{"compound": "(011̄5)-oriented Ca₃La₃In₂ surface", "space_group": "#166", "method": "r²SCAN", "surface energy [J/m²]": 0.8}
{"compound": "PaB12", "space_group": "Fm-3m", "system": "(311) surface", "method": "r²SCAN", "surface energy [J/m²]": 3.1}
{"compound": "PbThTe3", "space_group": "Fddd", "system": "(110) surface", "method": "r²SCAN", "surface energy [J/m²]": 0.2}
{"compound": "RbBiF4", "space_group": "Ama2", "system": "(110) surface", "method": "r²SCAN", "remark": "perhaps lowered by a distortion", "surface energy [J/m²]": 0.3}
{"compound": "(0 1 0)-oriented Ag₂SiTe₃ surface", "space_group": "#9", "method": "r²SCAN", "surface energy [J/m²]": 0.3}
{"compound": "(0 0 1)-oriented MgVO₂ surface", "space_group": "#123", "method": "r2SCAN+U", "remark": "may be polar", "surface energy [J/m²]": 1.2}
{"compound": "(101̄4)-oriented dolomite-type CaSn(BO₃)₂ surface", "method": "r²SCAN", "surface energy [J/m²]": 0.9}
{"compound": "(1 0 3)-oriented chalcopyrite ZnGeSb₂ surface", "method": "r²SCAN", "surface energy [J/m²]": 0.7}
{"compound": "(3 1 0)-oriented Ba₄PtSb₂ surface", "space_group": "#122", "method": "r2SCAN+rVV10", "remark": "may be polar", "surface energy [J/m²]": 0.7}
{"compound": "(2 0 1)-oriented K₂ZnSiS₄ surface", "space_group": "#15", "method": "r²SCAN", "surface energy [J/m²]": 0.2}
{"compound": "(1 0 3)-oriented CdZnSb₃As surface", "space_group": "#76", "method": "r²SCAN", "remark": "may be polar", "surface energy [J/m²]": 0.4}
{"compound": "(213̄0)-oriented hexagonal rhenium diboride surface", "space_group": "#194", "method": "r²SCAN", "surface energy [J/m²]": 3.8}
{"compound": "(1 1 4)-oriented Mo₅GeB₂ surface", "space_group": "#140", "method": "r²SCAN", "surface energy [J/m²]": 2.7}
{"compound": "(0 0 1)-oriented AlTi₃Mo₂N₃ surface", "space_group": "#123", "method": "r²SCAN", "surface energy [J/m²]": 1.6}
{"compound": "(1 0 0)-oriented CsGa₁₁Sb₁₂ surface", "space_group": "#5", "method": "r2SCAN+rVV10", "surface energy [J/m²]": 0.2}
{"compound": "Ti2GeO6", "space_group": "I41/amd", "system": "(116) surface", "method": "r2SCAN+rVV10", "surface energy [J/m²]": 1.2}
{"compound": "D019 Ti3Ga", "space_group": "P63/mmc", "system": "(20-21) surface", "method": "r²SCAN", "surface energy [J/m²]": 2.0}
{"compound": "Bi2MoO6", "space_group": "Pca21", "system": "(110) surface", "method": "r2SCAN+U", "surface energy [J/m²]": 0.6}
{"compound": "(101̄2)-oriented CrHfAsO₆ surface", "space_group": "#163", "method": "r2SCAN+U", "surface energy [J/m²]": 1.4}
{"compound": "(1 0 0)-oriented Al₄SbAs₃ surface", "space_group": "#31", "method": "r2SCAN+rVV10", "surface energy [J/m²]": 0.8}
{"compound": "(0001)-oriented Rh₃InBi₂ surface", "space_group": "#193", "method": "r2SCAN+rVV10", "surface energy [J/m²]": 0.9}
{"compound": "SbOF (antimony(III) oxyfluoride)", "space_group": "#14", "system": "(0 1 0) face", "method": "r2SCAN+rVV10", "surface energy [J/m²]": 0.3}
{"compound": "(101̄2)-oriented W₅B₂C₄ surface", "space_group": "#194", "method": "r²SCAN", "surface energy [J/m²]": 3.9}
{"compound": "(1 2 1)-oriented AgGaGeSe₄ surface", "space_group": "#82", "method": "r2SCAN+rVV10", "surface energy [J/m²]": 0.6}
{"compound": "(303̄1)-oriented RbAg₂Au₃ surface", "space_group": "#191", "method": "r²SCAN", "surface energy [J/m²]": 0.6}
{"compound": "Bi4Ta6Nb12O13", "space_group": "P4/mmm", "system": "(001) surface", "method": "r²SCAN", "surface energy [J/m²]": 0.4}
{"compound": "(1 1 1)-oriented Zr₈O₁₅ surface", "space_group": "#1", "method": "r²SCAN", "surface energy [J/m²]": 1.4}
{"compound": "(1 1 1)-oriented LiScAl₂ surface", "space_group": "#225", "method": "r2SCAN+rVV10", "surface energy [J/m²]": 1.4}
{"compound": "(3 3 1)-oriented Ru₂NbGe surface", "space_group": "#225", "method": "GGA-PBEsol", "surface energy [J/m²]": 1.7}
{"compound": "(1 0 1)-oriented NiZnGa₄ surface", "space_group": "#123", "system": "no spin", "method": "GGA-PBEsol", "remark": "perhaps lowered by a distortion", "surface energy [J/m²]": 0.9}
{"compound": "(43̄1̄1)-oriented LaFe₃IrSb₁₂ surface", "space_group": "#148", "system": "no spin", "method": "r²SCAN", "remark": "may be polar", "surface energy [J/m²]": 1.1}
{"compound": "(1 1 1)-oriented Cs₂NaIrF₆ surface", "space_group": "#225", "system": "another cut", "method": "r²SCAN", "remark": "may be polar", "surface energy [J/m²]": 0.7}